{"formula": "amorphous Ga2O3", "case": "O atom (bonded to 3 Ga; 3.29 Å from the defect) at interstitial H (charge -1; as H on metal; nearest metals Ga at 1.6 Å, Ga at 1.9 Å, Ga at 2.9 Å, Ga at 3.0 Å and Ga at 3.4 Å)", "xc": "r²SCAN", "remark": "such values missed their lab check; a learned potential made the glass; usually not the lowest form at this charge; includes a lasting rearrangement of the glass", "C_Q(¹⁷O) [MHz]": 5.57, "electric field gradient asymmetry parameter": 0.81}
{"formula": "non-crystalline In-Ga oxide of metal composition In:Ga = 2:1", "case": "O atom (bonded to 3 In and 1 Ga; 3.24 Å from the defect) at an O vacancy (charge +2; the missing O was bonded to 2 In and 2 Ga; nearest metals In at 2.1 Å, Ga at 2.2 Å, In at 2.2 Å, Ga at 2.5 Å and Ga at 3.7 Å)", "xc": "HSE06 on r2SCAN geometries", "remark": "such values missed their lab check; a learned potential made the glass", "C_Q(¹⁷O) [MHz]": 1.92}
{"formula": "amorphous In-Ga-Zn oxide (In:Ga:Zn = 10:1:1)", "case": "O atom (bonded to 2 In, 1 Ga and 1 Zn; 3.29 Å from the defect) at an O vacancy holding one H (charge +1; as H on metal; the missing O was bonded to 3 In and 1 Ga; nearest metals Ga at 1.8 Å, In at 2.2 Å, In at 2.5 Å, In at 2.8 Å and In at 3.6 Å)", "xc": "r²SCAN", "remark": "such values missed their lab check; a learned potential made the glass; the structure isn't a minimum in HSE06", "C_Q(¹⁷O) [MHz]": 1.91, "electric field gradient asymmetry parameter": 0.78}
{"formula": "amorphous In-Zn oxide (In:Zn = 1:1)", "case": "O atom (bonded to 3 In and 1 Zn; 2.43 Å from the defect) at an O vacancy with one H 4.2 Å away (charge +1; as H on metal; the missing O was bonded to 3 In and 1 Zn; the metals nearest to the vacant site are In at 2.0 Å, In at 2.3 Å, In at 2.5 Å, Zn at 2.6 Å and Zn at 2.6 Å)", "xc": "r²SCAN", "remark": "such values missed their lab check; a learned potential made the glass", "C_Q(¹⁷O) [MHz]": -2.64, "electric field gradient asymmetry parameter": 0.67}
{"formula": "non-crystalline Ga-Zn oxide of metal composition Ga:Zn = 2:1", "case": "O atom (bonded to 2 Ga; 3.70 Å from the defect) at an O vacancy (charge +2; the missing O was bonded to 2 Ga and 1 Zn; nearest metals Ga at 1.8 Å, Zn at 2.3 Å, Ga at 2.4 Å, Ga at 3.1 Å and Ga at 3.1 Å)", "xc": "r²SCAN", "remark": "such values missed their lab check; a learned potential made the glass", "C_Q(¹⁷O) [MHz]": -5.49, "electric field gradient asymmetry parameter": 0.50}
{"formula": "non-crystalline In-Zn oxide of metal composition In:Zn = 1:2", "case": "O atom (bonded to 1 In and 3 Zn at 1.95 to 2.16 Å), quenched, defect-free, sample ID 5", "xc": "r2SCAN with semicore states", "remark": "such values missed their lab check; a learned potential made the glass", "C_Q(¹⁷O) [MHz]": 2.86}
{"formula": "non-crystalline In-Ga oxide of metal composition In:Ga = 3:1", "case": "O atom (bonded to 3 In and 1 Ga; 2.64 Å from the defect) at interstitial H (charge -1; as H on metal; nearest metals Ga at 1.6 Å, Ga at 2.9 Å, In at 2.9 Å, In at 3.0 Å and Ga at 3.2 Å)", "xc": "LAK on r2SCAN geometries", "remark": "such values missed their lab check; a learned potential made the glass; usually not the lowest form at this charge", "C_Q(¹⁷O) [MHz]": 1.42}
{"formula": "amorphous In2O3 (a-In2O3)", "case": "O atom (neighbours In at 2.16 Å (which has 6 O), In at 2.19 Å (6 O), In at 2.19 Å (4 O), In at 2.35 Å (6 O); 2.59 Å from the defect) at interstitial H (charge -1; as H on metal; nearest metals In at 1.9 Å, In at 2.7 Å, In at 2.9 Å, In at 3.1 Å and In at 3.2 Å)", "xc": "r²SCAN", "remark": "such values missed their lab check; a learned potential made the glass; usually not the lowest form at this charge; the sign means little, as η is near 1", "C_Q(¹⁷O) [MHz]": 0.93, "electric field gradient asymmetry parameter": 0.99}
{"formula": "amorphous In-Ga-Zn-O (In:Ga:Zn = 1:4:1)", "case": "O atom (bonded to 3 In and 1 Ga; 2.69 Å from the defect) at an O vacancy holding one H (charge +1; as H on metal; the missing O was bonded to 2 Ga; nearest metals Ga at 1.8 Å, Ga at 2.4 Å, Zn at 2.7 Å, Ga at 2.9 Å and Zn at 3.0 Å)", "xc": "HSE06 on r2SCAN geometries", "remark": "such values missed their lab check; a learned potential made the glass", "C_Q(¹⁷O) [MHz]": 2.52}
{"formula": "amorphous Ga-Zn oxide (Ga:Zn = 5:1)", "case": "O atom (bonded to 1 Ga and 2 Zn; 3.96 Å from the defect) at an O vacancy holding one H (charge -1; as H on metal; the missing O was bonded to 3 Ga; nearest metals Ga at 1.6 Å, Ga at 1.7 Å, Ga at 2.1 Å, Ga at 3.2 Å and Ga at 3.6 Å)", "xc": "LAK on r2SCAN geometries", "remark": "such values missed their lab check; a learned potential made the glass; metals trap two of the electrons", "C_Q(¹⁷O) [MHz]": 4.53}
{"formula": "amorphous In-Ga-Zn-O (In:Ga:Zn = 4:1:1)", "case": "O atom (bonded to 1 In and 2 Zn; 3.32 Å from the defect) at interstitial H (charge +1; as a hydroxyl; nearest metals Ga at 2.7 Å, Ga at 2.7 Å, In at 2.8 Å, In at 2.8 Å and In at 3.0 Å)", "xc": "LAK on r2SCAN geometries", "remark": "such values missed their lab check; a learned potential made the glass", "C_Q(¹⁷O) [MHz]": 5.00}
{"formula": "non-crystalline Ga-Zn oxide of metal composition Ga:Zn = 1:1", "case": "O atom (of a hydroxyl; neighbours Zn at 1.92 Å (which has 3 O), Zn at 1.96 Å (4 O), Zn at 2.38 Å (6 O); H at 0.977 Å; 0.98 Å from the defect) at interstitial H (charge -1; as a hydroxyl; nearest metals Zn at 2.4 Å, Zn at 2.5 Å, Ga at 2.6 Å, Ga at 2.7 Å and Zn at 2.7 Å)", "xc": "LAK on r2SCAN geometries", "remark": "such values missed their lab check; a learned potential made the glass; metals trap two of the electrons; includes a lasting rearrangement of the glass", "C_Q(¹⁷O) [MHz]": -5.32, "electric field gradient asymmetry parameter": 0.35}
{"formula": "non-crystalline In-Ga oxide of metal composition In:Ga = 1:1", "case": "O atom (bonded to 3 Ga at 1.84 to 2.01 Å), quenched, defect-free, sample ID 5", "xc": "LAK on r2SCAN geometries", "remark": "such values missed their lab check; a learned potential made the glass", "C_Q(¹⁷O) [MHz]": 4.74}
{"formula": "amorphous In-Ga-Zn oxide (In:Ga:Zn = 3:2:1)", "case": "O atom (bonded to 2 In and 1 Ga; 3.08 Å from the defect) at an O vacancy holding one H (charge -1; as H on metal; the missing O was bonded to 4 In; nearest metals In at 1.9 Å, In at 2.1 Å, In at 2.4 Å, In at 2.9 Å and Ga at 3.5 Å)", "xc": "r²SCAN", "remark": "such values missed their lab check; a learned potential made the glass; it may ionize in a larger cell; metals trap two of the electrons, and in HSE06 such forms are almost never as stable as charge +1", "C_Q(¹⁷O) [MHz]": 4.98, "electric field gradient asymmetry parameter": 0.30}
{"formula": "amorphous In-Ga-Zn oxide (In:Ga:Zn = 2:3:1)", "case": "O atom (bonded to 1 In and 3 Ga at 1.81 to 2.28 Å), defect-free, quenched sample 8", "xc": "r2SCAN with semicore states", "remark": "such values missed their lab check; a learned potential made the glass", "C_Q(¹⁷O) [MHz]": -2.17}
{"formula": "non-crystalline In-Zn oxide of metal composition In:Zn = 2:1", "case": "O atom (bonded to 3 In and 1 Zn at 1.92 to 2.64 Å), quenched, defect-free, sample ID 3", "xc": "r2SCAN with semicore states", "remark": "such values missed their lab check; a learned potential made the glass", "C_Q(¹⁷O) [MHz]": 2.51}
{"formula": "amorphous In-Ga-Zn oxide (In:Ga:Zn = 2:1:3)", "case": "O atom (bonded to 2 In, 1 Ga and 1 Zn; 2.71 Å from the defect) at an O vacancy holding one H (charge -1; as H on metal; the missing O was bonded to 2 In and 2 Zn; nearest metals Zn at 1.8 Å, Zn at 1.9 Å, In at 2.4 Å, In at 3.1 Å and Zn at 3.5 Å)", "xc": "LAK on r2SCAN geometries", "remark": "such values missed their lab check; a learned potential made the glass; the structure isn't a minimum in HSE06; it may ionize in a larger cell; metals trap two of the electrons, and in HSE06 such forms are almost never as stable as charge +1", "C_Q(¹⁷O) [MHz]": -2.33}
{"formula": "amorphous In-Zn oxide (In:Zn = 1:3)", "case": "O atom (bonded to 4 Zn; 3.51 Å from the defect) at an O vacancy holding one H (charge -1; as H on metal; the missing O was bonded to 1 In and 3 Zn; nearest metals In at 1.5 Å, Zn at 1.8 Å, Zn at 1.9 Å, Zn at 2.2 Å and In at 3.3 Å)", "xc": "HSE06 on r2SCAN geometries", "remark": "such values missed their lab check; a learned potential made the glass; it may ionize in a larger cell; metals trap two of the electrons, and in HSE06 such forms are almost never as stable as charge +1", "C_Q(¹⁷O) [MHz]": 1.20}
{"formula": "amorphous In-Ga-Zn-O (In:Ga:Zn = 1:3:6)", "case": "O atom (bonded to 1 Ga and 3 Zn at 1.89 to 2.33 Å), quenched, defect-free, sample ID 7", "xc": "LAK on r2SCAN geometries", "remark": "such values missed their lab check; a learned potential made the glass", "C_Q(¹⁷O) [MHz]": 2.28}
{"formula": "non-crystalline In-Ga oxide of metal composition In:Ga = 1:5", "case": "O atom (bonded to 1 In and 2 Ga at 1.86 to 2.09 Å), quenched, defect-free, sample ID 3", "xc": "r2SCAN with semicore states", "remark": "such values missed their lab check; a learned potential made the glass", "C_Q(¹⁷O) [MHz]": 7.00}
{"formula": "amorphous In-Ga-Zn-O (In:Ga:Zn = 2:1:1)", "case": "O atom (bonded to 1 In, 1 Ga and 1 Zn; 3.88 Å from the defect) at an O vacancy (charge +2; the missing O was bonded to 1 In, 2 Ga and 1 Zn; nearest metals In at 1.9 Å, Ga at 2.2 Å, Zn at 2.2 Å, Ga at 2.3 Å and Zn at 2.9 Å)", "xc": "HSE06 on r2SCAN geometries", "remark": "such values missed their lab check; a learned potential made the glass", "C_Q(¹⁷O) [MHz]": 4.66}
{"formula": "non-crystalline Ga-Zn oxide of metal composition Ga:Zn = 1:2", "case": "O atom (bonded to 4 Zn; 3.11 Å from the defect) at an O vacancy holding one H (charge -1; as H on metal; the missing O was bonded to 1 Ga and 3 Zn; nearest metals Zn at 1.8 Å, Zn at 1.9 Å, Ga at 2.3 Å, Zn at 2.4 Å and Zn at 3.3 Å)", "xc": "r²SCAN", "remark": "such values missed their lab check; a learned potential made the glass; metals trap two of the electrons, and in HSE06 such forms are almost never as stable as charge +1; includes a lasting rearrangement of the glass", "C_Q(¹⁷O) [MHz]": 2.87, "electric field gradient asymmetry parameter": 0.41}
{"formula": "non-crystalline In-Zn oxide of metal composition In:Zn = 1:5", "case": "O atom (bonded to 2 In and 2 Zn; 3.48 Å from the defect) at interstitial H (charge -1; as a hydroxyl; nearest metals Zn at 2.0 Å, Zn at 2.3 Å, Zn at 2.5 Å, Zn at 2.5 Å and Zn at 2.8 Å)", "xc": "LAK on r2SCAN geometries", "remark": "such values missed their lab check; a learned potential made the glass; it may ionize in a larger cell; metals trap two of the electrons, and in HSE06 such forms are almost never as stable as charge +1", "C_Q(¹⁷O) [MHz]": -1.52}
{"formula": "amorphous In-Ga-Zn-O (In:Ga:Zn = 2:1:2)", "case": "O atom (bonded to 2 In and 1 Ga; 3.50 Å from the defect) at an O vacancy (charge 0; the missing O was bonded to 1 In, 1 Ga and 1 Zn; nearest metals Ga at 1.6 Å, In at 1.6 Å, Zn at 2.0 Å, In at 3.3 Å and Zn at 3.4 Å)", "xc": "r²SCAN", "remark": "such values missed their lab check; a learned potential made the glass", "C_Q(¹⁷O) [MHz]": 4.61, "electric field gradient asymmetry parameter": 0.19}